Cu2CdGeSSe3 (Cm), at 2 GPa by DFT-r2SCAN → atomic volume 21.6 Å³/atom
AlZrC$_2$ (No. 123) by DFT-PBEsol → electronic density of states near the Fermi level (within about 0.2 eV) 0.615 states/eV per atom, mean Fermi speed 4.358 10⁵ m/s, Hill shear modulus 107.4 GPa, Hill Young's modulus E$_H$ 273.1 GPa, c$_{11}$ 364.8 GPa, c$_{12}$ 138.9 GPa
Co2NbSi2 (I4/mmm), +2.4% biaxial strain in the (100) plane, other dimensions held by DFT-PBEsol → lowest zone-centre optic mode frequency (negative when imaginary) 131.7 cm-1
AuIn$_4$Sb$_5$ (No. 44), cell parameters taken from In$_4$GaSb$_5$ by DFT-r2SCAN → ⟨d$_{NN}$⟩ 2.769 Å, average Au-site bond length (4 nearest neighbors) 2.673 Å
V$_2$H (No. 12) by N12 → atomic volume 9.3 Å³/atom
SbS2 (C2/m), -0.5% biaxial strain in the (001) plane by rVV10 → atomic volume 24.1 Å³/atom
InB4NP4 (R3m) by PET-MAD-S 1.6 (machine-learned potential) → lowest zone-centre optic mode frequency (negative when imaginary) 77.74 cm-1
Ca$_2$N$_2$S (No. 15) by PET-MAD-S 1.6 (machine-learned potential) → enthalpy of formation -1.31 eV per atom
B1 ScSe, +1.5% (110) biaxial strain by DFT (LDA) → lowest zone-centre optic mode frequency (negative when imaginary) 233.0 cm-1
InLiF$_4$ (No. 65), cell parameters taken from LiGaF$_4$ by HSE12 → calculated bandgap 7.63 eV
AlZn$_2$KS$_4$ (No. 121) by DFT-PBEsol → Hill shear modulus 13.25 GPa, Hill Young's modulus E$_H$ 36.47 GPa, c$_{11}$ 93.63 GPa, c$_{12}$ 57.19 GPa, c$_{13}$ 48.82 GPa
GaCuRu (No. 129) by DFT-PBEsol (remark: without LO-TO splitting) → ω$_{max}$(Γ) 255 cm-1
Nb$_2$Zr$_2$CB$_3$ (No. 65) by MACE-MPA-0 (machine-learned potential) → lowest zone-centre optic mode frequency (negative when imaginary) 161.6 cm-1
Fe2In3 (P-3m1) by PBEsol+DMFT → calculated bandgap 0.00 eV
corundum V$_2$O$_3$, +2% (11-20) biaxial strain by DFT-PBEsol → lowest zone-centre optic mode frequency (negative when imaginary) 215.4 cm-1
Zn$_2$CdMgTe$_4$ (No. 160) by r2SCAN+D3(BJ)-ATM (remark: without LO-TO splitting) → ω$_{max}$(Γ) 282 cm-1
CuNiRh (No. 156) by DFT-r2SCAN → atomic volume 12.2 Å³/atom
Zn$_3$BeTe$_4$ (No. 121), -2% (001) biaxial strain by DFT-HSE06 → calculated bandgap 2.65 eV
CuBaAs$_2$ (No. 63), (001) in-plane biaxial strain of -1.5%, no out-of-plane cell relaxation by DFT-r2SCAN (remark: doubtful) → strain energy E$_s$ 4.862 meV atom⁻¹
HgZnSe2 (Cm) by WC → atomic volume 26.2 Å³/atom
ZrAl$_2$O$_5$ (No. 63), -0.5% (001) biaxial strain by DFT-PBEsol → atomic volume 11.1 Å³/atom
GaIn$_5$As$_2$Sb$_4$ (No. 5), (001) in-plane biaxial strain of +4.5%, no out-of-plane cell relaxation by DFT-PBEsol → lowest zone-centre optic mode frequency (negative when imaginary) 44.79 cm-1
Co2Ni2Ga3Hg (Fmmm) by DFT-r2SCAN → net spin moment 0.31 Bohr magnetons per atom
Cu$_4$PdNb (No. 216) by optB86b-vdW → electronic density of states near the Fermi level (within about 0.2 eV) 0.644 states/eV per atom
YAuTe$_2$ (No. 160) by LDA (VWN) → electronic density of states near the Fermi level (within about 0.2 eV) 0.556 states/eV per atom, mean Fermi speed 1.530 10⁵ m/s
SnCaS$_2$ (No. 123), +1.5% (001) biaxial strain by BEEF-vdW → strain energy E$_s$ 4.037 meV atom⁻¹, mean in-plane stress (negative in compression) 1.755 GPa
CuScSSe (No. 156) by DFT-r2SCAN → enthalpy of formation -1.39 eV per atom
Sc$_2$SiSe (No. 166) by DFT-PBEsol → lowest zone-centre optic mode frequency (negative when imaginary) 178.4 cm-1
IrPtSi (F-43m) by DFT-HSE06 → atomic volume 14.8 Å³/atom
Al$_2$BaTe$_4$ (No. 125) by DFT-HSE06 → enthalpy of formation -1.08 eV per atom
GaCuSTe (No. 24) by PBEsol+D3 → directional harmonic mean hole mass ⟨1/m$_h$*⟩⁻¹ 0.167 m_e
CoAu$_2$Sr$_2$O$_2$S$_2$ (No. 139) by DFT-PBEsol → net spin moment 0.25 Bohr magnetons per atom